Compound & Space group & Case & Theory & Remark & Result \\
\hline
Zn$_2$SeTe & P3m1 & - & DFT-LDA & - & hole conductivity effective mass (directional harmonic mean) 0.205 m_e; G$_H$ 23.50 GPa; isotropic Young's modulus in the Voigt–Reuss–Hill (VRH) scheme 62.07 GPa; stiffness matrix element C11 90.31 GPa; stiffness matrix element C12 44.40 GPa \\
SbTaO$_4$ & Cmmm & - & GGA-PBE & - & hole conductivity effective mass (directional harmonic mean) 1.449 m_e \\
SnGeO2 & P4/nmm & - & rev-vdW-DF2 & - & hole conductivity effective mass (directional harmonic mean) 0.934 m_e \\
KBaI$_3$ & R-3 & - & r²SCAN & - & hole conductivity effective mass (directional harmonic mean) 1.287 m_e; energy per atom referenced to the P4/mbm structure -72.97 meV per atom \\
GeSiO4 & P2 & -0.5% uniaxial strain along [001] & GGA-PBEsol & doubtful & hole conductivity effective mass (directional harmonic mean) 4.435 m_e \\
CoSbS & P2$_1$3 & (001)-plane biaxial strain: -0.8% & GGA-PBEsol & doubtful & hole conductivity effective mass (directional harmonic mean) 0.467 m_e \\
Sc2InN3 & Immm & - & GGA-PBE & doubtful & hole conductivity effective mass (directional harmonic mean) 0.584 m_e \\
ScCu$_3$In$_2$O$_6$ & C2/m & uniaxial [010] strain of +1.5% & PBEsol+U & doubtful & hole conductivity effective mass (directional harmonic mean) 2.666 m_e \\
defect chalcopyrite CdGa$_2$Se$_4$ & - & - & r²SCAN & - & hole conductivity effective mass (directional harmonic mean) 0.382 m_e \\
HfTiS$_4$ & P-4m2 & - & GGA-PBE & doubtful: the gap is so narrow that the bands may be inverted & hole conductivity effective mass (directional harmonic mean) 0.263 m_e \\
Sc$_3$Ga$_2$AlN$_6$ & Cm & (100)-plane biaxial strain: -0.8% & r²SCAN & - & hole conductivity effective mass (directional harmonic mean) 0.893 m_e \\
Mg$_2$Cd$_4$S$_3$Se$_3$ & P3m1 & under 2 GPa & GLLB-SC & - & hole conductivity effective mass (directional harmonic mean) 0.497 m_e \\